First-principles data

Compound & Symmetry & Case & Functional & Average transverse strain [%] \\
\hline
SnPt2Se6 & P-3m1 & +1% uniaxial strain along [0001] & PBE+D3(BJ) & -0.155 \\
α-cristobalite SiO2 & P43212 & -1% uniaxial strain along [110] & DFT-PBE & 0.019 \\
V3W4N7 & P3m1 & -1.6% uniaxial strain along [0001] & DFT-r2SCAN & 0.394 \\
NbRuCoAl & P4mm & -1% uniaxial strain along [001] & DFT-PBEsol & 0.315 \\
HfZrTiN$_3$ & P3m1 & uniaxial [0001] strain of +2% & DFT-PBEsol & -0.590 \\
Sr$_2$CaTi$_2$O$_7$ & I4mm & uniaxial [001] strain of +1.5% & DFT-PBE & -0.374 \\
β-Si$_3$N$_4$ & - & uniaxial [1$\bar{1}$00] strain of +1.2% & DFT-PBEsol & -0.328 \\
TaSiC$_2$ & P3m1 & uniaxial [0001] strain of -2.4% & DFT-PBEsol & 0.700 \\
SnSiGe$_2$ & R3m & uniaxial [0001] strain of +1.2% & DFT-PBEsol & -0.237 \\
MgCd$_5$Se$_3$Te$_3$ & P3m1 & uniaxial [0001] strain of +1% & DFT-PBEsol & -0.301 \\
InGaPAs & P3m1 & -2% uniaxial strain along [0001] & DFT-PBE & 0.400 \\
Ga$_3$P$_2$As & P3m1 & uniaxial [0001] strain of +1.5% & DFT (LDA) & -0.269 \\